DFT results

| compound | space group | system | functional | segregation energy per H atom from the bulk to the relaxed fracture surface (negative for an embrittler) [eV] | relative change in relaxed cleavage energy compared with the pristine crystal [%] |
|---|---|---|---|---|---|
| metallic rhodium (Rh) | #225 | (111) cleavage with H occupying interstitial sites on the fracture plane, 15.99 H per nm² or 1 per primitive cell of the plane, neutral cell, cut between atomic planes 2.19 Å apart | PBEsol on rescaled r2SCAN geometries | -0.72 | -38.1 |